Calculated properties

B3PAsSb (P3m1); mTASK; CBM effective mass: 0.30 m_0
Cs2MgC2O6 (R-3m); r²SCAN (remark: doubtful: it relaxed to a cell whose proportions differ from the given one's by over 8%); CBM effective mass: 0.86 m_0
Rb2MnGeS4 (I-42m); r²SCAN; CBM effective mass: 0.77 m_0
copper germanium sulfide (Cmc2_1); MGGAC (remark: doubtful); CBM effective mass: 0.22 m_0
Rb2NaTlI4 (P2/m); r2SCAN+rVV10+SOC; CBM effective mass: 0.59 m_0
Mg3BiI3 (Pm); HSE; CBM effective mass: 0.20 m_0
CdZnSi2Sb3P (P1); GGA-PBEsol (remark: doubtful); CBM effective mass: 0.19 m_0
beryllium selenate (I-4); LDA; CBM effective mass: 0.72 m_0
In6P3As2Sb (P-4m2); r²SCAN (remark: doubtful: the gap is so narrow that the bands may be inverted); CBM effective mass: 0.03 m_0
CsRbIn2O4 (I-4); GGA-PBEsol; CBM effective mass: 0.34 m_0
Sr2CP2BrI (Cm); r²SCAN; CBM effective mass: 1.78 m_0
ZnInGaSe4 (I-4); WC; CBM effective mass: 0.10 m_0
ScInAl2N4 (C2/m); r²SCAN; CBM effective mass: 0.60 m_0
Cs6OS2 (P-3m1); GGA-PBEsol; CBM effective mass: 0.34 m_0
LiInO2 (I-42d); MGGAC; CBM effective mass: 0.36 m_0
Sr2MnSnO6 (I4/m); GGA-PBEsol; CBM effective mass: 0.85 m_0
Cs3Rb2AgSb2 (R-3m); rev-vdW-DF2; CBM effective mass: 0.17 m_0
KLi2PS4 (I-42m); r²SCAN; CBM effective mass: 0.61 m_0
Ba4P2IBr (P2/m); rev-vdW-DF2 (remark: doubtful); CBM effective mass: 0.48 m_0
MgZn7S6Se2 (P3m1); r²SCAN; CBM effective mass: 0.19 m_0
Li2SiSeS2 (Cc); r²SCAN (remark: doubtful); CBM effective mass: 0.92 m_0
Cs2AgIrCl6 (P-3m1); MS-PBEl; CBM effective mass: 1.80 m_0
ScAlB2N4 (Pm); r²SCAN; CBM effective mass: 1.95 m_0
ScIn3Se6 (R3m); r2SCAN+D3(BJ); CBM effective mass: 0.32 m_0